Calculated properties

LaZnNiGe2 in I-4m2, (100) surface, 6.2 Å film | r2SCAN (remark: doubtful) | mean density of states in a window of roughly ±0.2 eV centred on EF: 0.556 states/eV per atom
V-Mo compound V8Mo3 in No. 12, (001) facet, 11.3 Å film | HSE06 | mean density of states in a window of roughly ±0.2 eV centred on EF: 0.779 states/eV per atom
silver cadmium bismuth oxide Ag3Cd2BiO6 in No. 12, (010) facet, 15.2 Å film | v2-sregTM | mean density of states in a window of roughly ±0.2 eV centred on EF: 0.189 states/eV per atom
RhCu2Al3 in P4/mmm, (101) surface, 11.4 Å film | HSE06 | mean density of states in a window of roughly ±0.2 eV centred on EF: 0.239 states/eV per atom
Rh4CuAl5 in P4/mmm, (101) surface, 11.6 Å film | HSE06 | mean density of states in a window of roughly ±0.2 eV centred on EF: 0.255 states/eV per atom
Ba-Sn compound BaSn3, thin film exposing the (0001) face, about 8 Å thick, with Pb for the outermost Sn | rVV10 (remark: doubtful) | mean density of states in a window of roughly ±0.2 eV centred on EF: 0.774 states/eV per atom
AuAsTe(100) in No. 12, 5.9 Å film | LDA (remark: doubtful) | mean density of states in a window of roughly ±0.2 eV centred on EF: 0.420 states/eV per atom
copper lead fluoride CuPbF6 in No. 148 | PBEsol | mean density of states in a window of roughly ±0.2 eV centred on EF: 0.321 states/eV per atom | spin polarization around the Fermi energy: -99.54 % | maximum site-projected spin moment: 0.779 μ_B